Simulation summary

Task: estimate the PBEsol result for HgGaAlSe3Te (P1).
Answer: formation energy -0.51 eV/atom